At the transition-state theory on rev-vdW-DF2//r²SCAN+rVV10 level, HfCl4 adsorbed on a full inhibitor layer of octylphosphonic acid (bound by OctPO3H2 + OH* → PC8H17O3* + H* + H2O; 5.0 per nm²) on a-HfO₂ with an OH site density of 6.7 sites/nm² (1.19 nm² cell, gas at 10 Pa) (remark: not checked against measurements; one patch of a glass that a learned potential made; the reference layer relaxed to a lower form; with estimated vibrations) shows a log10 of the equilibrium fractional coverage by the intact molecule at 250 °C, ignoring reactions of -10.4. According to transition-state theory on rev-vdW-DF2//r²SCAN+rVV10, Mo(CO)6 adsorbed on a full inhibitor layer of butylamine (bound by BuNH2 → C4H10N* + ½ H2; 5.6 per nm²), less one molecule per cell, on pristine TiN(100) (1.78 nm² cell, gas at 10 Pa) (remark: not checked against measurements; the adsorbed precursor has a lower state, perhaps behind a barrier; with estimated vibrations) has a log10 of the equilibrium fractional coverage by the intact molecule at 250 °C, ignoring reactions of -14.4. According to transition-state theory on rev-vdW-DF2//r²SCAN+rVV10, bis(diethylamino)silane adsorbed on a full inhibitor layer of butanethiol (bound by BuSH → C4H9S* + ½ H2; 5.7 per nm²) on bare ruthenium(0001) (1.57 nm² cell, gas at 10 Pa) (remark: not checked against measurements; with estimated vibrations) has a log10 of the equilibrium fractional coverage by the intact molecule at 250 °C, ignoring reactions of -10.7. According to transition-state theory on r²SCAN+rVV10, MoO2Cl2 adsorbed on a full inhibitor layer of ethanol (bound by EtOH → C2H5O* + ½ H2; 6.7 per nm²), less one molecule per cell, on bare tungsten(110) (1.48 nm² cell, gas at 10 Pa) (remark: not checked against measurements; it binds more strongly between the inhibitors; the adsorbed precursor is ionized, so this holds only at about one per cell; the reference layer relaxed to a lower form; with estimated vibrations) has a log10 of the equilibrium fractional coverage by the intact molecule at 400 °C, ignoring reactions of -6.4.